Computed values

DFT-r2SCAN gives vacancy-compensated Eu-doped Pca2₁ Hf0.5Zr0.5O2, Eu on 6.25% of cation sites and vacancies on 1.56% of O sites (0 GPa, one Hf15Zr15Eu2O63 quasirandom supercell, spatially uniform +P to −P switching, cross-plane oxygen motion through Pbcm) (remark: the same calculation in r2SCAN+rVV10 missed its lab check; real films switch at far lower fields) an Ec,int from the path's maximum slope, forward direction of 17.7 MV/cm and an ideal coercive field from the steepest point of the switching energy profile, backward of 16.8 MV/cm.

DFT (LDA) predicts that polar o-HfO2 co-doped on the cation sublattice with La (6.25%) and Nb (6.25%) ((001) layer under equibiaxial strain of -2%, one Hf28La2Nb2O64 special quasi-random cell, domain-wall-free switching through Pbcm with oxygen displaced across the cation layers) (remark: the same calculation in r2SCAN+rVV10 missed its lab check; real films switch at far lower fields) has an Ec,int from the path's maximum slope, forward direction of 18.9 MV/cm and an ideal coercive field from the steepest point of the switching energy profile, backward of 17.3 MV/cm.

r2SCAN+rVV10 gives wurtzite AlN with Li on 16.7% of the cation sites and P on 16.7% of the cation sites (stress-free, one quasi-random Al32Li8P8N48 cell, uniform polarization reversal through the layered hexagonal structure) (remark: this method missed its lab check; real films switch at far lower fields) an Ec,int from the path's maximum slope, forward direction of 23.2 MV/cm and an ideal coercive field from the steepest point of the switching energy profile, backward of 27.3 MV/cm.

DFT (LDA) predicts that wurtzite AlN with 8.33% Mg and 8.33% Ti on the cation sublattice ((0001) film, +2% biaxial strain, Al40Mg4Ti4N48 SQS cell, homogeneous polarization switching via the h-BN-like structure) (remark: the same calculation in r2SCAN+rVV10 missed its lab check; real films switch at far lower fields) has an Ec,int from the path's maximum slope, forward direction of 17.5 MV/cm and an ideal coercive field from the steepest point of the switching energy profile, backward of 16.5 MV/cm.